First-principles data

bare monoclinic HfO2(-111), Ta atom (bonded to 5 Cl, and to O of the surface) of intact adsorbed TaCl5, coverage 0.76 per nm² | HSE06 ΔSCF on r2SCAN+rVV10 geometries (remark: not checked against measurements; less sure for a transition metal in a compound) | core-level Ta 4f7/2 binding-energy shift (relative to Ta bonded to 5 Cl in gaseous TaCl5): -1.68 eV